TiMoSi4 [P2/c] | PBEsol | cell parameter a 5.904 Å | lattice parameter b 4.656 Å | lattice parameter c 5.919 Å | D$_{calc}$ 5.234 g/cc | average nearest-neighbor distance 2.504 Å | lattice angle β of the conventional cell 92.75 °
gallium bismide [No. 129], cadmium at the gallium position, 25% Cd | PBE | cell parameter a 4.671 Å | average distance from the dopant site to its 8 nearest neighbors 3.206 Å | relative change in volume per atom 2.324 %
Co$_{2}$NiSi$_{6}$ [No. 139] | r2SCAN | cell parameter a 3.765 Å | lattice parameter c 15.98 Å | D$_{calc}$ 5.059 g/cc | average nearest-neighbor distance 2.293 Å | min. internuclear distance 2.281 Å
SrCu2As2 [I4/mmm], Au substituting for Cu, 1 in 10 | r2SCAN | cell parameter a 4.217 Å | lattice parameter c 10.87 Å | average distance from the dopant site to its 4 nearest neighbors 2.628 Å | relative change in volume per atom 1.792 %
Ge$_{2}$SiSn$_{3}$ [No. 44] | PBEsol | cell parameter a 4.262 Å | lattice parameter b 4.290 Å | lattice parameter c 18.30 Å
Bi$_{2}$InSbTe$_{6}$ [No. 8] | PBE+D3(BJ) | cell parameter a 20.11 Å | lattice parameter b 4.337 Å | lattice parameter c 7.480 Å | D$_{calc}$ 7.289 g/cc | average nearest-neighbor distance 3.014 Å | lattice angle β of the conventional cell 97.31 °
Al$_{2}$CNTi$_{4}$ [No. 164] | PBE | cell parameter a 3.034 Å | lattice parameter c 13.66 Å
silver(I) selenide [No. 19], mercury at the silver position (10-fold site), 1 in 16 | r2SCAN | cell parameter a 4.481 Å | lattice parameter b 7.123 Å | lattice parameter c 7.694 Å | average distance from the dopant site to its 10 nearest neighbors 3.089 Å | relative change in volume per atom 1.731 %
GeNa$_{6}$Se [No. 187] | PBEsol | cell parameter a 5.153 Å | lattice parameter c 9.181 Å
Li$_{2}$Zn [No. 160] | PBE | cell parameter a 2.834 Å | lattice parameter c 21.39 Å | D$_{calc}$ 2.654 g/cc | average nearest-neighbor distance 2.814 Å | min. internuclear distance 2.813 Å
B2 CoFe [No. 221], nickel at the iron position, 1 in 16 | PBEsol | cell parameter a 2.795 Å | average distance from the dopant site to its 8 nearest neighbors 2.461 Å | relative change in volume per atom -0.377 %
hafnium orthosilicate [No. 65] | PBE | cell parameter a 6.377 Å | lattice parameter b 6.579 Å | lattice parameter c 2.980 Å
N$_{2}$TiZr [No. 123] | PBE | cell parameter a 3.149 Å | lattice parameter c 4.449 Å | D$_{calc}$ 6.288 g/cc | average nearest-neighbor distance 2.225 Å | min. internuclear distance 2.225 Å
Se$_{2}$SnZn [No. 160] | PBE+D3(BJ) | cell parameter a 3.984 Å | lattice parameter c 23.47 Å
rhombohedral gallium trifluoride | PBE | cell parameter a 5.102 Å | lattice parameter c 13.29 Å | D$_{calc}$ 4.214 g/cc | average nearest-neighbor distance 1.924 Å | average distance between Ga and its 6 nearest neighbours 1.924 Å; vs experiment: a = 5, c = 12.97 Å (VF3 type), density = 4.47 g/cm³ (298 K)
AsIn$_{2}$Pt$_{8}$ [No. 123], tin at the indium position, 1 in 8 | r2SCAN | cell parameter a 4.012 Å | lattice parameter c 11.20 Å | average distance from the dopant site to its 12 nearest neighbors 2.846 Å | relative change in volume per atom 0.051 %
AgBi$_{2}$CuLi$_{4}$ [No. 160], tin at the bismuth position (next to 3 Ag, 1 Cu and 10 Li), 25% Sn | PBEsol | cell parameter a 4.602 Å | lattice parameter c 22.65 Å | average distance from the dopant site to its 14 nearest neighbors 2.966 Å | relative change in volume per atom -2.862 %
AgCo [No. 187] | LDA | cell parameter a 2.639 Å | lattice parameter c 4.402 Å | D$_{calc}$ 10.44 g/cc | average nearest-neighbor distance 2.639 Å | average distance between Ag and its 12 nearest neighbours 2.658 Å
Mg$_{2}$O$_{5}$Zn$_{3}$ [No. 44] | r2SCAN | cell parameter a 3.236 Å | lattice parameter b 16.15 Å | lattice parameter c 4.525 Å
Si$_{4}$TiZr [No. 22], arsenic at the silicon position (next to 9 Si, 2 Ti and 3 Zr), 4.17% As | PBEsol | cell parameter a 4.929 Å | lattice parameter b 8.434 Å | lattice parameter c 8.736 Å | average distance from the dopant site to its 14 nearest neighbors 2.916 Å | relative change in volume per atom 0.295 %
Br$_{2}$Cs$_{3}$I$_{2}$Rb [No. 166] | PBEsol | cell parameter a 5.161 Å | lattice parameter c 51.07 Å
Al$_{2}$PSb [No. 46], germanium at the phosphorus position (site 2 of 2), 1 in 8 | PBE | cell parameter a 8.246 Å | lattice parameter b 8.345 Å | lattice parameter c 11.83 Å | average distance from the dopant site to its 4 nearest neighbors 2.508 Å | relative change in volume per atom 0.798 %
BiCaFZn [No. 129] | r2SCAN | cell parameter a 4.225 Å | lattice parameter c 9.331 Å
inverse spinel Mg2SnO4 [Imma], Cu substituting for Mg (4-fold site), 1 in 8 | PBE | cell parameter a 6.112 Å | lattice parameter b 6.289 Å | lattice parameter c 8.698 Å | average distance from the dopant site to its 4 nearest neighbors 2.034 Å | relative change in volume per atom 0.029 %